DFT results

At the r2SCAN+D3(BJ)-ATM level, Li3NbO4 (space group I4/mmm) (+1.5% biaxial strain in the (110) plane, other dimensions held) shows an energy difference ΔE with respect to the unstrained lattice of 3.491 meV/atom and a mean in-plane stress σ∥ (positive = tensile) of 4.118 GPa.

At the GGA-PBEsol level, rhombohedral Al₄C₃ (ε_[1-100] = -4.5%, uniaxial) shows an energy difference ΔE with respect to the unstrained lattice of 21.72 meV/atom and a uniaxial tensile stress (negative in compression) of -13.32 GPa.

According to r2SCAN+rVV10, Pb5SnS2Te4 (space group Pm) (-1.2% biaxial strain in the (100) plane) has an energy difference ΔE with respect to the unstrained lattice of 1.720 meV/atom and a mean in-plane stress σ∥ (positive = tensile) of -0.700 GPa.

According to r2SCAN meta-GGA, tetragonal PbTiO₃ (space group P4mm, tetragonal) ([100]–[001] shear strain: +3.6%) has an energy difference ΔE with respect to the unstrained lattice of 3.078 meV/atom and a shear stress of 2.102 GPa.

According to PET-OMat-S (machine-learned potential), Na₂HgSe₂ (space group I4/mmm, tetragonal) (-1.6% (001) biaxial strain) has an energy difference ΔE with respect to the unstrained lattice of 2.339 meV/atom and a mean in-plane stress σ∥ (positive = tensile) of -0.801 GPa.

At the CHGNet 0.3.0 (machine-learned potential) level, IrAg₇ (space group Fm-3m, cubic) (+1.5% (001) biaxial strain) shows an energy difference ΔE with respect to the unstrained lattice of 1.626 meV/atom and a mean in-plane stress σ∥ (positive = tensile) of 0.981 GPa.

According to SOGGA, ordered Sr₀.₅Ca₀.₅YAu₂Zn₂ (space group C2/m, monoclinic) (+2.4% (001) biaxial strain) has an energy difference ΔE with respect to the unstrained lattice of 7.161 meV/atom and a mean in-plane stress σ∥ (positive = tensile) of 2.326 GPa.

According to Tersoff (force field), SiGe (space group R-3m) (+2% biaxial strain in the (11-20) plane) has an energy difference ΔE with respect to the unstrained lattice of 9.548 meV/atom and a mean in-plane stress σ∥ (positive = tensile) of 3.486 GPa.

At the PET-OMat-S (machine-learned potential) level, InAlS₃ (space group R3c, rhombohedral) (ε_[0001] = -3%, uniaxial) shows an energy difference ΔE with respect to the unstrained lattice of 5.553 meV/atom and a uniaxial tensile stress (negative in compression) of -3.021 GPa.

At the r2SCAN meta-GGA level, Al₆P₅As (space group C222, orthorhombic) (ε_[010] = +2.4%, uniaxial) shows an energy difference ΔE with respect to the unstrained lattice of 3.526 meV/atom and a uniaxial tensile stress (negative in compression) of 2.320 GPa.

At the DFT-LDA level, Ca3GaO (space group Pm-3m) (+0.8% biaxial strain in the (001) plane) (remark: doubtful: the k-mesh, or the interpolation on it, may be too coarse) shows an energy difference ΔE with respect to the unstrained lattice of 0.688 meV/atom and a mean in-plane stress σ∥ (positive = tensile) of 0.772 GPa.

At the r2SCAN meta-GGA level, ordered Sc₀.₂₅Ga₀.₂₅Al₀.₅N (space group Pm, monoclinic) (-1.5% (100) biaxial strain, out-of-plane dimension fixed) shows an energy difference ΔE with respect to the unstrained lattice of 8.131 meV/atom and a mean in-plane stress σ∥ (positive = tensile) of -7.404 GPa.

According to r2SCAN meta-GGA, MgCd3S2Se2 (space group R3m) (+1% biaxial strain in the (0001) plane) has an energy difference ΔE with respect to the unstrained lattice of 1.758 meV/atom and a mean in-plane stress σ∥ (positive = tensile) of 1.319 GPa.

According to GGA-PBEsol, frankdicksonite (BaF₂) (+1.6% (110) biaxial strain, out-of-plane dimension fixed) has an energy difference ΔE with respect to the unstrained lattice of 4.094 meV/atom and a mean in-plane stress σ∥ (positive = tensile) of 2.068 GPa.

At the GGA-PBEsol level, AgCuZnSiSe₄ (space group I-4, tetragonal) (+1% (100) biaxial strain, out-of-plane dimension fixed) shows an energy difference ΔE with respect to the unstrained lattice of 1.961 meV/atom and a mean in-plane stress σ∥ (positive = tensile) of 1.391 GPa.

According to r2SCAN meta-GGA, MgAl₂O₄ spinel (ε_[111] = -3%, uniaxial) has an energy difference ΔE with respect to the unstrained lattice of 10.32 meV/atom and a uniaxial tensile stress (negative in compression) of -11.37 GPa.